Simulation summary

- monoclinic Lu2V3Cu9P7 (Pm, No. 6): PBE calculated band gap on the k-point mesh, which may exceed the true gap (0 if below 0.1 eV) 0.00 eV
- orthorhombic DyTbVB2 (Pnma, No. 62): PBE (remark: 4f levels left out) calculated band gap on the k-point mesh, which may exceed the true gap (0 if below 0.1 eV) 0.00 eV
- FeBF5 (P4/n): PBE+U calculated band gap on the k-point mesh, which may exceed the true gap (0 if below 0.1 eV) 4.85 eV
- orthorhombic Fe2Pb2O7 (Ima2, No. 46): PBE+U calculated band gap on the k-point mesh, which may exceed the true gap (0 if below 0.1 eV) 0.00 eV
- Bi2CrMnO6 (C2/c): r2SCAN calculated band gap on the k-point mesh, which may exceed the true gap (0 if below 0.1 eV) 0.63 eV
- Mg2NiAs2O8 (P21/c): PBE+U calculated band gap on the k-point mesh, which may exceed the true gap (0 if below 0.1 eV) 3.33 eV
- monoclinic K2B4MnO9 (C2, No. 5): r2SCAN calculated band gap on the k-point mesh, which may exceed the true gap (0 if below 0.1 eV) 1.04 eV
- monoclinic Li3V3TiO8 (P2_1/c, No. 14): PBE+U calculated band gap on the k-point mesh, which may exceed the true gap (0 if below 0.1 eV) 1.55 eV
- orthorhombic Eu2Ni2Ga (Pbam, No. 55): PBE+U calculated band gap on the k-point mesh, which may exceed the true gap (0 if below 0.1 eV) 0.00 eV
- rhombohedral Na2MnV3O8 (R3c, No. 161): PBE+U calculated band gap on the k-point mesh, which may exceed the true gap (0 if below 0.1 eV) 1.80 eV
- farringtonite-type Co3P2O8: r2SCAN calculated band gap on the k-point mesh, which may exceed the true gap (0 if below 0.1 eV) 1.70 eV
- trigonal Ba2TiCrO6 (P3m1, No. 156): PBE+U calculated band gap on the k-point mesh, which may exceed the true gap (0 if below 0.1 eV) 0.00 eV
- tetragonal PdNi9Al2 (P4/mmm, No. 123): PBE calculated band gap on the k-point mesh, which may exceed the true gap (0 if below 0.1 eV) 0.00 eV
- tetragonal CsRbFe2F8 (P4/nmm, No. 129): r2SCAN calculated band gap on the k-point mesh, which may exceed the true gap (0 if below 0.1 eV) 2.27 eV
- orthorhombic Rb2MnC2O6 (Fdd2, No. 43): PBE+U calculated band gap on the k-point mesh, which may exceed the true gap (0 if below 0.1 eV) 3.48 eV
- Sr2IrCoO6 (P-1): r2SCAN calculated band gap on the k-point mesh, which may exceed the true gap (0 if below 0.1 eV) 0.25 eV